DFT results

Compound, System, Method, Remark, "Gibbs energy of the third transition state relative to the separated reactants (Si-O forms, 25 °C) [kJ/mol]"
acid hydrolysis of the Si–N bond in the silicon nitride cluster model Si(NH2)2(OH)-NHSiH3 by H3O⁺ in aqueous solution, "2 extra explicit H2O, [etchant] = 1 M, associative pathway", LC-ωPBE-D3(BJ)/SMD//B3LYP-D4, "this method missed its lab check; in ωB97M-V/SMD it lies below a neighboring minimum, so is no barrier from that side", -45.7